Compound  Space group  Method  Remark  Heat of formation [eV per atom]
Mg2CuAlSe4  I-42m  PET-OMAD-S (machine-learned potential)  -  -0.89
intermetallic La2PdCuZn4  Amm2  vdW-DF-cx  doubtful: it includes the strain energy of another functional's geometry  -0.43
gallium aluminum nitride GaAlN2  Pmn21  LDA  -  -1.29
cesium potassium rubidium fluoride CsK2Rb2F5  C2/m  PBEsol  -  -2.67
KCsO2Cl  Cm  WC  doubtful: it includes the strain energy of another functional's geometry  -1.26
Cu2TlAlS4  I-42m  PET-OMat-S (machine-learned potential)  -  -0.52
magnesium cadmium zinc sulfide Mg2CdZnS4  Cm  r2SCAN  -  -1.27
copper arsenide Cu4As  I4/m  HSE06  -  -0.01
Tl2KRbBr2Cl2  P2/m  HSE06  -  -1.50
rubidium tin bromide Rb2SnBr6  I4/m  LDA  -  -1.60
Sc2STeSe  P2/m  rVV10  -  -1.59
intermetallic Hf4AgCu  P4/mmm  r2SCAN  -  -0.13
intermetallic Ti2TaRe3  P3m1  MACE-MPA-0 (machine-learned potential)  -  -0.31
Ag3Si  P63/mmc  HSE06  -  0.20
intermetallic Sc3HfZr2Ni6  C2/m  PET-OMat-S (machine-learned potential)  -  -0.45
sodium strontium indium fluoride NaSrInF6  P312  HSE06  -  -3.19
Ti3SeS  Cmcm  PET-OMat-S (machine-learned potential)  -  -1.01
BeCd3Se4  I-42m  vdW-DF3-opt2  -  -0.61
intermetallic ScIrGa  P-6m2  LDA  -  -0.80
silver lithium indium selenide AgLiIn2Se4  I-4  MACE-MPA-0 (machine-learned potential)  -  -0.66
Ga6PAs5  P-4m2  PBEsol  -  -0.33
intermetallic Y2Ga3Al3  Pmmm  PBEsol  -  -0.51
NiB4  R-3m  optB88-vdW  doubtful: it includes the strain energy of another functional's geometry  0.00
intermetallic Nb3Ag2  I4/mmm  HSE06  -  0.12